* rhombohedral Cd5MgS2Se4 (R3, no. 146), P(Se) center (next to 3 Cd and 1 Mg), 1 in 8: r2SCAN total spin moment per cell 1 Bohr magnetons, maximum site-projected spin moment 0.411 Bohr magnetons
* TiVO3 (R3c), Mn substituting for V, 1 in 8: TASK total spin moment per cell 2 Bohr magnetons, maximum site-projected spin moment 4.492 Bohr magnetons
* corundum-type Ti2O3, Cr(Ti) center, 12.5% Cr: HSE06 total spin moment per cell 2 Bohr magnetons, maximum site-projected spin moment 2.545 Bohr magnetons
* alpha-cristobalite GeO2 (P41212, no. 92), W(Ge) center, 1 in 8: TPSS total spin moment per cell 1.926 Bohr magnetons, maximum site-projected spin moment 1.463 Bohr magnetons
* wurtzite ZnTe, Fe(Zn) center, 1 in 18: r2SCAN total spin moment per cell 4 Bohr magnetons, maximum site-projected spin moment 3.427 Bohr magnetons
* Al2O3 (Pm), Cd substituting for Al (site 6 of 6), 1 in 12: r²SCAN+rVV10 total spin moment per cell 1 Bohr magnetons, maximum site-projected spin moment 0.280 Bohr magnetons
* Na2PbMnCl6 (R3), Se substituting for Cl (site 1 of 2), 1 in 24: r2SCAN total spin moment per cell 19 Bohr magnetons, maximum site-projected spin moment 4.566 Bohr magnetons
* triclinic Ru2CaBaO8 (P-1, no. 2), Cl(O) center (4-fold site), 1 in 24: r2SCAN total spin moment per cell 11 Bohr magnetons, maximum site-projected spin moment 0.920 Bohr magnetons
* tetragonal ScGeNbO6 (P42nm, no. 102), Ge(Nb)^× center, 36-atom cell: LDA (remark: doubtful) total spin moment per cell 0.110 Bohr magnetons, maximum site-projected spin moment 0.019 Bohr magnetons
* Rb2Cu2TiS4 (P42/mcm), In substituting for Ti, 1 in 4: TM (remark: doubtful: the moment doesn't fit the electron count, so bands are partly filled on this k-mesh) total spin moment per cell 0.576 Bohr magnetons, maximum site-projected spin moment 0.065 Bohr magnetons
* rhombohedral SnHfMn2O6 (R3, no. 146), In(Mn) center (6-fold site), 1 in 8: rev-vdW-DF2+U (remark: doubtful: the moment doesn't fit the electron count, so bands are partly filled on this k-mesh) total spin moment per cell 4.589 Bohr magnetons, maximum site-projected spin moment 4.628 Bohr magnetons
* monoclinic CoI3 (C2/m, no. 12), Te(I) center (site 1 of 2), 1 in 24: PBEsol+SOC total spin moment per cell 0.946 Bohr magnetons, maximum site-projected spin moment 0.214 Bohr magnetons, largest orbital moment magnitude on any atom 0.062 Bohr magnetons
* BeZnTe2 (P-4m2), neutral Zn vacancy, 32-atom cell: PBEsol+D3(BJ) (remark: doubtful: the moment doesn't fit the electron count, so bands are partly filled on this k-mesh) total spin moment per cell 0.886 Bohr magnetons, maximum site-projected spin moment 0.084 Bohr magnetons
* orthorhombic B4PAsSb2 (Pmm2, no. 25), P(i)^× center, 64-atom cell: LDA (remark: doubtful) total spin moment per cell 0.484 Bohr magnetons, maximum site-projected spin moment 0.108 Bohr magnetons
* hexagonal AlBa3N3 (P63/m, no. 176), v(Al)^× center, 42-atom cell: r²SCAN+D4 total spin moment per cell 3 Bohr magnetons, maximum site-projected spin moment 0.804 Bohr magnetons
* orthorhombic CsB3H8 (Cmcm, no. 63), v(H)^× center (site 2 of 3), 72-atom cell: LDA total spin moment per cell 1 Bohr magnetons, maximum site-projected spin moment 0.412 Bohr magnetons
* cubic Mg2Si (Fm-3m, no. 225), Nb(Mg) center, 2.5% Nb: PBEsol (remark: doubtful: the moment doesn't fit the electron count, so bands are partly filled on this k-mesh) total spin moment per cell 1.5 Bohr magnetons, maximum site-projected spin moment 0.585 Bohr magnetons
* monoclinic In2MnS2Se2 (C2, no. 5), v(S)^× center, 35-atom cell: r2SCAN total spin moment per cell 25 Bohr magnetons, maximum site-projected spin moment 4.380 Bohr magnetons
* orthorhombic ZrCaF6 (Cmme, no. 67), Ca(Zr)^× center, 32-atom cell: BEEF-vdW total spin moment per cell 2 Bohr magnetons
* L12 Pd3Fe, Ta(Pd) center, 1 in 24: r2SCAN (remark: doubtful) total spin moment per cell 32.06 Bohr magnetons
* stannite ZnCu2GeSe4, Mn(Zn) center, 1 in 4: r²SCAN+rVV10 total spin moment per cell 5 Bohr magnetons, maximum site-projected spin moment 4.355 Bohr magnetons
* Cd2OS (P3m1), neutral Cd vacancy (next to 1 O), 36-atom cell: LDA (remark: doubtful) total spin moment per cell 0.002 Bohr magnetons
* tetragonal Ca2GeSiN4 (I-4, no. 82), Ga(Si) center, 1 in 4: SOGGA (remark: doubtful: the moment doesn't fit the electron count, so bands are partly filled on this k-mesh) total spin moment per cell 0.851 Bohr magnetons, maximum site-projected spin moment 0.094 Bohr magnetons
* Ba2AuP (R3m), Si substituting for P, 1 in 7: PBEsol+D3 total spin moment per cell 1 Bohr magnetons, maximum site-projected spin moment 0.314 Bohr magnetons